First-principles data

Task: estimate the GFN1-xTB (tight binding) result for Ga3PAs2 (P63mc) (under biaxial strain of -0.8% in the (10-10) plane).
Answer: ΔE vs. the undeformed cell 1.148 meV atom⁻¹ and average in-plane stress (σxx + σyy)/2 (tensile > 0) -1.002 GPa

Q: What does PET-OMat-S+D3(BJ) (machine-learned potential) give for ZnCd3O4 (P-43m) (+0.5% biaxial strain in the (001) plane)?
A: The ΔE vs. the undeformed cell is 0.157 meV atom⁻¹ and the average in-plane stress (σxx + σyy)/2 (tensile > 0) is 0.322 GPa.